Formula, System, Theory, Remark, Result
alpha-cristobalite SiO2 (101) surface carrying 4.9 × 10¹⁴ single silanols/cm², "band of the O-H stretch of weakly hydrogen-bonded OH bonded to Si (one mode per cell) at the reacting site after the step Zn-O-H* + Hf(NMe2)4 → Zn-O-Hf(NMe2)3* + HNMe2 (earlier: ZnMe2 binds at O-H and loses Me as CH4, then H2O replaces the grafted group's Me with OH, releasing CH4), 1.6 nm² cell", r²SCAN+rVV10, the product may have lower forms, mean length of the stretching bonds 0.972 Å; Cartesian force constant between the bond's two atoms (along the bond) 45.5 eV/Å²; hydrogen-bond length from H to O 2.21 Å
a-InGaZnO4 surface at a coverage of 6.9 OH/nm², "band of the O-H stretch of weakly hydrogen-bonded OH bonded to Ga (one mode per cell) at the reacting site before the step O-H* + HfCl4 → O-HfCl3* + HCl, 1.2 nm² cell", rev-vdW-DF2, "one small patch, and a learned potential made the glass", mean length of the stretching bonds 0.974 Å
β-Si3N4(0001) covered with NH2 (6.0 nm⁻²) and NH (6.0 nm⁻²), "band of the antisymmetric N-H stretch of hydrogen-bonded NH2 bonded to Ru and Si (one mode per cell) at the reacting site after the step Ru(dmbd)(CO)3 → Ru(dmbd)(CO)2* + CO (dmbd = 2,3-dimethylbutadiene), 1.5 nm² cell", rev-vdW-DF2, the product may have lower forms, mean length of the stretching bonds 1.029 Å
Si(110) surface with all other sites capped by H, "band of the Si-H stretch of SiH bonded to three Si (one mode per cell) beside the reacting site before the step SiH3CH3(g) → SiH2CH3* + H* (at two bonded surface atoms (bare Si and bare Si)), 1.3 nm² cell", rev-vdW-DF2, -, mean length of the stretching bonds 1.506 Å